| compound | symmetry | system | theory | remark | result |
|---|---|---|---|---|---|
| bare Mo(110) versus amorphous Si3N4 with 4.3 NH2 and 4.3 NH per nm² | - | initial uptake of tricarbonyl(cycloheptatriene)molybdenum after the inhibitor 3-hexyne (100 Pa; a full layer wherever it stays), precursor at 10 Pa | transition-state theory on r2SCAN+rVV10 (no better than guessing on published processes) | this method missed its lab check on sticking probabilities; first steps on ideal surfaces, not a film's selectivity; one patch of a glass that a learned potential made; the slab has a lower form; this approach missed its lab check on selectivity; uptake on Mo(110) is rough | log10 of the uptake rate ratio of Mo(110) to Si3N4 at 150 °C -11.8; log10 of the uptake rate ratio of Mo(110) to Si3N4 at 250 °C -10.1; log10 of the uptake rate ratio of Mo(110) to Si3N4 at 350 °C -8.9 |
| atomic Cl adsorbed on bare RuO2(110) | - | coverage 0.85 per nm² | r2SCAN+rVV10 | this method missed its lab check; the slab's magnetism is unchecked; the slab's magnetism is probably much exaggerated | adsorption energy, negative when adsorption is favourable -2.98 eV; binding energy relative to ½ Cl2 (negative = more stable than ½ Cl2) -1.67 eV |
| Ni5Al3 | #65 | disorder due to antisite defects, long-range order parameter 0.00, where 1 is ordered and 0 random | r2SCAN on PBEsol geometries | a cell changed shape, which a film might not allow | approximate percentage of the projected density of states at E_F on Al atoms 4 %; approximate percentage of the projected density of states at E_F on Ni atoms 96 % |
| a shorted capacitor of polar (Pca21) HfO2 (001) between Ti(0001) electrodes | - | 8 cation planes thick, hcp Ti strained to fit the film, abrupt single-domain model, polarization counted from cubic fluorite | PBEsol with a finer k-mesh on r2SCAN+rVV10 geometries | the same calculation in r2SCAN+rVV10 missed its lab check; includes any change in the interface's bonding | ferroelectric modulation of the electron barrier height (polarisation away from minus towards the electrode) 0.26 eV |
| gallium antimonide | #216 | Ga-site Tl at the (111) ISF, charge 0 | HSE06 on r2SCAN geometries | not checked against measurements | E_seg at the site nearest the fault plane, negative for binding -0.025 eV |
| CO2 adsorbed on silicon (100)-(2×1) terminated with one H per dimer atom | - | coverage 0.85 per nm², reacted: 1 of its O on 1 Si, its C on 1 Si, inserted into a surface bond, and in the surface 1 Si-Si bond opened | RPBE-D3//r2SCAN+rVV10 | not checked against measurements; other products may be lower | reaction energy for chemisorption from the gas, with reaction at the surface (negative = exothermic) -0.04 eV |
| a free-standing (001) film of 12 cation layers cut from monoclinic (P21/c) Hf0.5Zr0.5O2 | - | Hf and Zr in alternate planes, bare | r2SCAN+rVV10 | not checked against measurements; the k-mesh can miss a band edge | IE (higher-E_vac face) 7.31 eV; ionization energy of the surface with the lower vacuum level 7.02 eV; electron affinity of the surface with the higher vacuum level 3.64 eV; E_EA on the low-vacuum-level side of the slab 3.35 eV; computed band-gap energy (counting any surface states) 3.68 eV |
| cubic strontium titanate | #221 | Ni interstitial defect (Ni_i) | r2SCAN | - | Ni–O nearest-neighbour bond length for charge +4 1.79 Å; Ni–O nearest-neighbour bond length for charge +3 1.77 Å; Ni–O nearest-neighbour bond length for charge +1 1.98 Å |
| non-crystalline In-Zn oxide of metal composition In:Zn = 1:3 | - | O atom (bonded to 4 Zn; 3.30 Å from the defect) at an O vacancy (charge 0; the missing O was bonded to 2 In and 1 Zn; nearest metals Zn at 1.6 Å, In at 1.9 Å, In at 2.3 Å, Zn at 2.7 Å and Zn at 3.1 Å) | LAK on r2SCAN geometries | such values missed their lab check; a learned potential made the glass; it may ionize in a larger cell | C_Q (e²qQ/h) of ¹⁷O -2.64 MHz |
| amorphous In-Ga-Zn oxide (In:Ga:Zn = 2:2:1) | - | O atom (bonded to 3 In and 1 Ga at 1.90 to 2.29 Å), defect-free, quenched sample 3 | HSE06 on r2SCAN geometries | such values missed their lab check; a learned potential made the glass | C_Q (e²qQ/h) of ¹⁷O -1.50 MHz |
| gallium arsenide | #216 | Si_Ga at the Ga core of the 90° Shockley partial dislocation, Burgers vector 1/6⟨112⟩, line along ⟨110⟩, glide plane (111), core structure: glide set, with the double-period reconstruction, one defect per 16.0 Å of line | HSE06 on r2SCAN geometries | not checked against measurements | stable q (core site, E_F − E_V = E_g/2) 1 e; lowest-formation-energy charge state in the bulk crystal, E_F at midgap 1 e |
| free-standing (011) slab of monoclinic (P21/c) ZrO2 with 8 cation layers | - | at +3% biaxial strain, bare | one-shot HSE06 on r2SCAN+rVV10 orbitals and geometries | not checked against measurements | specific surface energy (mean of both faces, relative to the equally strained crystal) 1.35 J m-2; ΔE vs. unstrained bulk m-phase (P21/c) 477.2 meV per cation; parent-crystal energy at the film's strain, referenced to the bulk monoclinic P21/c phase at zero strain 53.7 meV per cation |